Simulation summary

Al4Zn3PdCa2 (P-4m2, No. 115), neutral antisite Zn on the Al sublattice (site 3 of 3), 30-atom supercell, elemental reference states
functional: HSE
remark: doubtful: it includes the strain energy of another functional's geometry
formation energy: 0.29 eV

AuNa3O2 (P42/mnm, No. 136)
functional: r²SCAN+D3(BJ)-ATM
calculated VBM–CBM gap: 2.06 eV

Ti2HfMg3N6 (C2/m, No. 12), Si atom occupying a N lattice site (site 2 of 2), substitution level 1/18
functional: HSE
calculated gap between the highest occupied and lowest unoccupied levels: 0.360 eV
total spin magnetic moment of the cell: 1 μB
largest local spin magnetic moment μ_spin: 0.240 μB

(010)-oriented CuYCaTe3 surface (P21/m, No. 11), 4.2 Å thick film
functional: r²SCAN+rVV10+SOC
valence band maximum below the vacuum level: 5.11 eV

ScPtAu (I4mm), neutral Au vacancy, 27-atom cell
functional: LDA+SOC
density of states within about 0.4 eV of the Fermi energy: 0.513 states/eV per atom

In3AlN4 (Pm), neutral In vacancy (site 6 of 6), 32-atom cell
functional: r²SCAN
calculated largest spacing between adjacent energy levels near the Fermi level: 0.350 eV
calculated gap between the highest occupied and lowest unoccupied levels: 0.350 eV

Co5Pd3 (P3m1), (11-20) surface, 6.5 Å film
functional: HISS
calculated VBM–CBM gap: 0.00 eV

(100)-oriented Hf3C2O surface (C2/m, No. 12), 4.9 Å thick film
functional: GGA-PBEsol
surface energy σ: 2.86 J m-2

Ga2Pd8Ge (Immm, No. 71), neutral antisite Ga on the Pd sublattice (next to 2 Ga, 2 Ge and 8 Pd), 33-atom supercell, elemental reference states
functional: HSE
remark: doubtful: it includes the strain energy of another functional's geometry
formation energy: -0.68 eV

SnVSe4, S atom occupying a Se lattice site (next to 2 Sn and 1 V) in a sheet, 12.5% S-doped
functional: rVV10
work function Φ: 5.63 eV

BiInRb2BrCl5 (P1, No. 1)
functional: GGA-PBEsol
hole eff. mass (directional harmonic avg.): 0.281 m0
enthalpy of mixing ΔH_mix from the R3 end members Rb2InBiCl6 and Rb2InBiBr6: -0.286 meV atom⁻¹

Cd2Th (P6/mmm, No. 191)
functional: BEEF-vdW
remark: doubtful: it includes the strain energy of another functional's geometry
heat of formation: -0.15 eV per atom

GaAu2BaGe (I-4m2, No. 119)
functional: HSE
second-order elastic constant C33: 83.33 GPa
second-order elastic constant C44: 34.29 GPa
Poisson's ratio (Hill): 0.319

AlCu3Ag3 (R3m, No. 160), Pd atom occupying an Ag lattice site (site 3 of 3), substitution level 1/12
functional: HSEsol
density of states within about 0.4 eV of the Fermi energy: 0.226 states/eV per atom

(001)-oriented InAg2 surface (Cmcm, No. 63), 7.2 Å thick film
functional: GGA-PBEsol
work function Φ: 4.43 eV

(100)-oriented AlZnNi4 surface (C2/m, No. 12), 15.3 Å thick film
functional: GAM
remark: doubtful: it includes the strain energy of another functional's geometry
surface energy σ: 2.18 J m-2

Al5InSc6 (C2/m, No. 12), Cd atom occupying an Al lattice site (site 3 of 3), substitution level 1/10
functional: GGA-PBEsol
ΔE_sub: 0.27 eV

(010)-oriented In3ZrHf2 surface (Cmmm, No. 65), 13.1 Å thick film
functional: SOGGA
density of states within about 0.2 eV of the Fermi energy: 0.705 states/eV per atom

Co3Cu (R-3m), (11-20) surface, 4.9 Å film
functional: GGA-PBEsol
work function Φ: 4.52 eV

GaBiO4 (Cmmm)
functional: GGA-PBEsol
bulk modulus K: 168 GPa

Y5SiSe5 (C2/m)
functional: r²SCAN
length of lattice vector a: 12.97 Å
lattice parameter b: 5.764 Å
c lattice constant: 8.159 Å
theoretical density: 4.977 g cm⁻³
mean distance to the closest neighbouring atom: 2.852 Å
conventional-cell β: 108.4 °

(110)-oriented δ-AlLiO2 surface, 9.6 Å thick film
functional: HSE
conduction band minimum below the vacuum level: 1.53 eV

(110)-oriented Y5Te surface (P4/mmm, No. 123), 10.7 Å thick film
functional: N12
density of states within about 0.2 eV of the Fermi energy: 1.589 states/eV per atom

(10-10)-oriented Co2CdF6 surface (P-31m, No. 162), 17.9 Å thick film
functional: HSE
remark: doubtful: the cells may be in different spin or electronic states, so their differences needn't come from the stated change
conduction band minimum below the vacuum level: 2.95 eV

UCoP2 (P4/nmm), (100) surface, 5.5 Å film
functional: GGA-PBEsol
mean distance to the closest neighbouring atom: 2.394 Å
z_max − z_min of the slab's atomic positions: 3.760 Å
smallest interatomic separation: 2.146 Å

In4NPAs2 (P-42m, No. 111), neutral N vacancy, 32-atom supercell, elemental reference states
functional: GGA-PBEsol
formation energy: 0.95 eV

PdNiBaP4 (I-4m2, No. 119)
functional: GGA-PBEsol
enthalpy of mixing ΔH_mix from the I4/mmm end members BaPd2P4 and BaNi2P4: 13.68 meV atom⁻¹

ordered In0.625Ga0.375P0.75Sb0.25 (Fmm2, No. 42), neutral Sb vacancy, 32-atom supercell, elemental reference states
functional: GAM
remark: doubtful: it includes the strain energy of another functional's geometry
formation energy: 1.97 eV

(10-10)-oriented ZnCd2Se3 surface (P31m, No. 157), 18.8 Å thick film
functional: HISS
conduction band minimum below the vacuum level: 4.12 eV

(100)-oriented Sc5AsSe5 surface (C2/m, No. 12), 5.7 Å thick film
functional: N12
work function Φ: 3.59 eV

(10-10)-oriented SnPd6La2 surface (P-3m1, No. 164), 9.9 Å thick film
functional: HSE
calculated VBM–CBM gap: 0.00 eV

ordered Sc0.5In0.25Al0.25N (Cmmm, No. 65), neutral antisite Al on the In sublattice, 48-atom supercell, elemental reference states
functional: SevenNet-0+D3(BJ) (machine-learned potential)
formation energy: -2.06 eV